Computed values

(NH3OH)C3H2O2N9 (P1, no. 1) by r²SCAN+rVV10 → electron mass (at 3° from a) 5.3 m_e, electron mass (at 17° from b) 10 m_e, electron mass (at 16° from the normal to the ab plane) 20 m_e